Computed values

Formula, Space group, System, Functional, Specific surface energy [J/m^2]
TiCrP, P-62m, "(10-10) slab, Ti termination above P", r²SCAN, 2.26
Ca2Pt2Al, C2/c, "(100) slab, Ca termination above Pt", r²SCAN, 1.13
BaMg2Pt, Cmcm, "(100) slab, BaMg2Pt termination above BaMg2Pt", r²SCAN, 0.78
Mn2GeC, P6_3/mmc, "(0001) slab, half a layer of Ge termination above Mn", r²SCAN, 1.87
CoPt2, I4/mmm, "(001) surface, ending in Pt over Co", r²SCAN, 1.62
MgGa2, P6_3/mmc, "(0001) slab, half a layer of Mg termination above Ga", r²SCAN, 0.89
CsNS2O4F2, P21/c, "(10-1) surface, ending in O over N", r²SCAN, 0.12
MgCdSe2, R3m, "(11-20) slab, MgCdSe2 termination above MgCdSe2", r2SCAN+rVV10, 0.55
Cd2Mn3O8, C2/m, "(110) slab, O termination above O and Cd", r2SCAN+U, 1.25
Y3InO, Pm-3m, "(111) slab, half a layer of O termination above Y3In", r²SCAN, 1.05
Sc2Pt3Si2, Pbam, "(100) slab, Pt termination above Sc", r²SCAN, 1.83
CoIr3, C2/m, "(111) slab, CoIr3 termination above CoIr3", r²SCAN, 2.41
SbOF3, P-1, "(100) slab, F termination above F and F", r2SCAN+rVV10, 0.10
Ba3Al2As4, Pnma, "(001) slab, As termination above 2 Al", r2SCAN+rVV10, 0.83
Ba2SrSnO, Imma, "(011) slab, half a layer of O termination above 2 Ba", r2SCAN+rVV10, 0.82
Ba3P2, Ia-3, "(111) slab, 3 Ba termination above 3 Ba and 3 Ba", r2SCAN+rVV10, 0.47
EuCuTeF, P4/nmm, "(101) slab, Te termination above CuF", r²SCAN, 0.51
Pr2O2Se, P-3m1, "(10-10) slab, half a layer of Se termination above PrO", r²SCAN, 1.06
HoPd2Sn, Fm-3m, "(100) surface, ending in half a plane of Pd over HoSn", r²SCAN, 1.33
UCuGa, P6_3/mmc, "(10-10) slab, CuGa termination above 2 U", r²SCAN, 1.65
Ni3Sn4, R-3m, "(10-11) slab, Sn termination above Sn and Ni", r²SCAN, 1.02
Tl2Te3, C2/c, "(001) slab, half a layer of Te termination above Te and Tl", r2SCAN+rVV10, 0.33
LaCo2B2, I4/mmm, "(101) slab, B termination above Co", r²SCAN, 2.28
MgIn3, Pm-3m, "(111) slab, MgIn3 termination above MgIn3", r²SCAN, 0.41